Calculated properties

compound, system, functional, remark, initial-state Zn 1s core-level binding energy shift relative to the Zn average in the defect-free film [eV], change in the atom's initial-state Zn 1s binding energy on introducing the defect [eV]
amorphous In-Zn oxide (In:Zn = 1:3), "Zn atom (bonded to 4 O; 3.20 Å from the defect) at interstitial H (charge -1; as H on metal; nearest metals In at 1.8 Å, Zn at 2.5 Å, Zn at 2.6 Å, Zn at 2.7 Å and Zn at 3.2 Å)", r2SCAN meta-GGA, "not checked against measurements; a learned potential made the glass; usually not the lowest form at this charge; without the cell's charged background, about 0.2 eV higher per unit of positive charge; with the core hole its sign may differ", -0.32, 0.00
Ga-Zn-O in the amorphous phase (Ga:Zn at. ratio 1:5), "Zn atom (bonded to 4 O; 2.85 Å from the defect) at an O vacancy holding one H (charge +1; as H on metal; the missing O was bonded to 1 Ga and 3 Zn; nearest metals Zn at 1.9 Å, Ga at 2.0 Å, Zn at 2.0 Å, Zn at 2.4 Å and Zn at 3.1 Å)", r2SCAN meta-GGA, "not checked against measurements; a learned potential made the glass; without the cell's charged background, about 0.2 eV higher per unit of positive charge; with the core hole its sign may differ", 0.07, 0.19